r2SCAN+rVV10 predicts that Sr2CaInO (space group P4/mmm, no. 123) has a DOS at EF of 0.41 per eV per atom.